DFT results

According to ωB97M-V//ωB97X-D3(BJ), the gas-phase dissociative ionization e⁻ + C2F5I → C2F5 + I⁺ + 2 e⁻ (parent molecule: pentafluoroiodoethane) has a thermochemical threshold energy at 0 K of 12.51 eV. According to CCSD(T)//ωB97X-D3(BJ), the gas-phase electron-impact dissociative ionization MgClI + e⁻ → Cl⁺ + MgI + 2e⁻ (remark: not checked against measurements) has a thermochemical threshold energy at 0 K of 17.61 eV. At the ωB97M-V//ωB97X-D3(BJ) level, the polar dissociation of an isolated YBr3 molecule to YBr2⁺ and Br⁻ by electron impact (remark: not checked against measurements) shows a thermochemical threshold energy at 0 K of 7.92 eV. According to PBE0-D3(BJ)//ωB97X-D3(BJ), the gas-phase dissociative electron attachment e⁻ + GaMe3(PH3) → GaMe3⁻ + PH3 (remark: not checked against measurements) has a thermochemical threshold energy at 0 K of 0.46 eV. According to CCSD(T)//ωB97X-D3(BJ), the reaction TaH2Cl3(g) + e⁻ → TaH2Cl2⁺(g) + Cl(g) + 2e⁻ (remark: not checked against measurements) has a thermochemical threshold energy at 0 K of 11.86 eV. At the B2GP-PLYP-D3(BJ)//ωB97X-D3(BJ) level, the NbOBr2 + Br⁻ channel of DEA to gaseous NbOBr3 (remark: not checked against measurements) shows a thermochemical threshold energy at 0 K of 0.73 eV. At the B2GP-PLYP-D3(BJ)//ωB97X-D3(BJ) level, the gas-phase dissociative ionization e⁻ + GeF(NH2)2 → GeF(NH2) + NH2⁺ + 2 e⁻ (remark: not checked against measurements) shows a thermochemical threshold energy at 0 K of 12.44 eV. According to ωB97M-V//ωB97X-D3(BJ), the polar dissociation of an isolated TaFCl2 molecule to TaFCl⁺ and Cl⁻ by electron impact (remark: not checked against measurements; a ground state's spin is unsure; spin-contaminated) has a thermochemical threshold energy at 0 K of 9.29 eV. At the PBE0-D3(BJ)//ωB97X-D3(BJ) level, the gas-phase ion-pair formation e⁻ + GeF2Cl → GeFCl⁺ + F⁻ + e⁻ (remark: not checked against measurements) shows a thermochemical threshold energy at 0 K of 10.42 eV. At the r2SCAN-D4//ωB97X-D3(BJ) level, the ionizing electron collision that splits a free NbS molecule to give S + Nb⁺ + 2e (remark: not checked against measurements; an atom's spin-orbit lowering may be too small) shows a thermochemical threshold energy at 0 K of 12.46 eV. At the ωB97M-V//ωB97X-D3(BJ) level, the HfBr2⁻ + O dissociation channel of electron attachment to an isolated HfOBr2 molecule (remark: not checked against measurements) shows a thermochemical threshold energy at 0 K of 5.81 eV. According to CCSD(T)//ωB97X-D3(BJ), the reaction SiHBr3(g) + e⁻ → SiHBr2⁺(g) + Br(g) + 2e⁻ (remark: not checked against measurements) has a thermochemical threshold energy at 0 K of 11.47 eV. At the CCSD(T)//ωB97X-D3(BJ) level, the gas-phase dissociative electron attachment e⁻ + MoOCl(OMe) → MoO(OMe)⁻ + Cl (remark: not checked against measurements; some of this molecule's thresholds have a large triples correction) shows a thermochemical threshold energy at 0 K of 3.24 eV. According to ωB97M-V//ωB97X-D3(BJ), the gas-phase dissociative electron attachment e⁻ + Mg(OAc)2 → Mg(OAc)⁻ + OAc (remark: not checked against measurements) has a thermochemical threshold energy at 0 K of 4.68 eV. According to PBE0-D3(BJ)//ωB97X-D3(BJ), the gas-phase dissociative ionization e⁻ + HiPr-fmd → (CH3)2CHNCHNH⁺ (rearranged) + iPr + 2 e⁻ (parent molecule: N,N'-diisopropylformamidine) has a thermochemical threshold energy at 0 K of 9.16 eV. According to ωB97M-V//ωB97X-D3(BJ), the gas-phase dissociative electron attachment e⁻ + C2HCl3 → CCl2CCl + H⁻ (parent molecule: trichloroethylene) (remark: not checked against measurements) has a thermochemical threshold energy at 0 K of 3.97 eV.